Computed values

1. ordered Ge<sub>0.25</sub>Si<sub>0.75</sub>O<sub>2</sub> (space group Cmmm, orthorhombic), Al incorporated on the Ge sublattice (Al<sub>Ge</sub>), 1 of 4 replaced: PBE a-axis lattice constant 6.031 angstrom, lattice constant b 6.104 angstrom, lattice parameter c 5.489 angstrom, average distance from the impurity site to the 6 nearest atoms 1.887 angstrom, atomic volume change ΔΩ/Ω<sub>0</sub> -0.355 %
2. STAS (Sr<sub>3</sub>Al<sub>3</sub>Si<sub>2</sub>TaO<sub>14</sub>): HSE06@PBE calculated maximum gap around the Fermi energy 6.672 eV, calculated ε(lowest unoccupied) − ε(highest occupied) 6.672 eV
3. Pt1 S7 Se1 Sn3 (space group R3m, rhombohedral), neutral S vacancy (V<sub>S</sub>) (site 3 of 3), 24-atom host supercell, chemical potentials taken from the elemental phases: PET-MAD-S 1.6 (machine-learned potential) E<sub>f</sub> 1.98 eV
4. C1 Sn1 Te1 Zn1 (space group R3m, rhombohedral), (11-20) slab, thickness t = 3.8 Å: PBEsol surface energy σ 0.50 J/m²
5. ordered In<sub>0.5</sub>Ga<sub>0.5</sub>Se (space group P-6m2, hexagonal), neutral In vacancy (V<sub>In</sub>), 32-atom host supercell, chemical potentials taken from the elemental phases: SevenNet-l3i5+D3(BJ) (machine-learned potential) E<sub>f</sub> 1.70 eV
6. A15 Nb<sub>3</sub>Ir, neutral C interstitial (C<sub>i</sub>), supercell size: 32 atoms: PBEsol density of states N(E) averaged over approximately E<sub>F</sub> ± 0.4 eV 0.778 states/eV per atom
7. ordered NiGe<sub>0.5</sub>Si<sub>0.5</sub> (space group P2<sub>1</sub>, monoclinic), (100) slab, thickness t = 18.2 Å: r2SCAN density of states N(E) averaged over approximately E<sub>F</sub> ± 0.2 eV 0.361 states/eV per atom
8. pyrite PdSe<sub>2</sub>, Rh incorporated on the Pd sublattice (Rh<sub>Pd</sub>), 1 of 8 replaced: PBEsol density of states N(E) averaged over approximately E<sub>F</sub> ± 0.4 eV 0.562 states/eV per atom
9. Na4 S4 Sn1 (space group P-42<sub>1</sub>c, tetragonal): HSE06@PBE calculated energy band gap 3.15 eV; vs lab value: Na4 S4 Sn1 (tetragonal, second modification): band gap 3.25 eV
10. In1 N6 Sc2 Y3 (space group P2/m, monoclinic): PBEsol cell volume per atom 13.1 Å³ per atom
11. S4 Ta1 Zr1 (space group P2/m, monoclinic), neutral S vacancy (V<sub>S</sub>) (next to 1 Ta and 2 Zr), 24-atom host supercell, chemical potentials taken from the elemental phases: r²SCAN+D3(BJ) E<sub>f</sub> 3.65 eV
12. Al2 In1 S6 Sc1 (space group R3, rhombohedral), Ga incorporated on the Al sublattice (Ga<sub>Al</sub>) (site 1 of 2), 1 of 8 replaced: r2SCAN a-axis lattice constant 6.306 angstrom, lattice parameter c 16.97 angstrom, average distance from the impurity site to the 6 nearest atoms 2.489 angstrom, atomic volume change ΔΩ/Ω<sub>0</sub> 0.376 %
13. As2 Ga3 Sb1 (space group Imm2, orthorhombic), (010) slab, thickness t = 6.3 Å: AM05 electron affinity 4.44 eV
14. cubic double perovskite Ba<sub>2</sub>YNbO<sub>6</sub>, neutral Y-on-Ba antisite defect (Y<sub>Ba</sub>), supercell size: 30 atoms: PBE mean outward relaxation of the nearest neighbours around the defect -0.118 angstrom, largest displacement magnitude among host-lattice atoms 0.188 angstrom
15. ordered AlAs<sub>0.75</sub>P<sub>0.25</sub> (space group P-43m, cubic): MACE-MPA-0 (machine-learned potential) cell volume per atom 22.6 Å³ per atom
16. F1 K2 O3 P1 (space group Pnma, orthorhombic), neutral K vacancy (V<sub>K</sub>) (8-fold site), 28-atom host supercell, chemical potentials taken from the elemental phases: r²SCAN+D3(BJ) (remark: doubtful: it includes the strain energy of another functional's geometry) E<sub>f</sub> 5.37 eV